W3Mg3Si4O10S6F2 (space group P1, No. 1) by DFT (r2SCAN) -> electronic permittivity by r2SCAN 5.31
PbSr3S4 (space group Pm-3m, No. 221) by DFT (r2SCAN) -> electronic permittivity by r2SCAN 6.43
HgAg2SiSe3S (space group Cm, No. 8) by DFT (r2SCAN) -> electronic permittivity by r2SCAN 8.11
AlSi2C2N (space group P3m1, No. 156) by DFT (r2SCAN) -> electronic permittivity by r2SCAN 5.77